Simulation summary

Q: What does DFT-LDA give for hexagonal LiBaP (P-6m2, no. 187)?
A: The calculated widest band gap in the vicinity of the Fermi level is 0.561 eV and the calculated energy of the lowest unoccupied state relative to the highest occupied state is 0.561 eV.

Q: What does GGA-PBEsol give for monoclinic VNbO4(001) surface (C2/m, no. 12) (6.2 Å film)?
A: The net magnetic moment μ is 0.33 Bohr magnetons per atom.